tetragonal RaAgPoF (101) surface (No. 129), 8.4 Å film | DFT (r2SCAN) | surface energy per unit area: 0.41 J m-2
tetragonal CaLa4Te5 (110) surface (No. 139), 12.7 Å film | DFT-PBEsol | surface energy per unit area: 0.46 J m-2
tetragonal VPt3Zn2 (110) surface (No. 123), 7.8 Å film | MACE-MPA-0 (machine-learned potential) | surface energy per unit area: 1.67 J m-2
orthorhombic YIr2B2 (010) surface (No. 70), 4.6 Å film | DFT (r2SCAN) | surface energy per unit area: 1.98 J m-2